Compound  Symmetry  Functional  Formation energy from the elements [eV/atom]  experiment
S2TaTl3  R3m  r2SCAN+rVV10  -0.65  -
AuLuSi  F-43m  r²SCAN  -0.72  -
Au3GdO6  P-3m1  r²SCAN  -1.11  -
Ge2SbTe2  R3m  r2SCAN+rVV10  -0.03  -
Sr21La6O26  Imm2  r²SCAN  -2.88  -
CuLaP2Zn  P2/m  r²SCAN  -0.92  -
Fe4Mn7V5  P-43m  r²SCAN  -0.05  -
BaLa4O6  Cmcm  r²SCAN  -3.24  -
CaTi3N4  R-3m  PBEsol  -1.73  -
C5Li2Ti4  P-3m1  PBEsol  -0.39  -
Sr3(AsO4)2 (strontium arsenate)  R-3m  r²SCAN  -2.52  formation enthalpy = -3317.1 kJ/mol, or -2.6446 eV/atom (298 K)
PbTeO3 (lead tellurite)  P4_1  r²SCAN  -1.22  -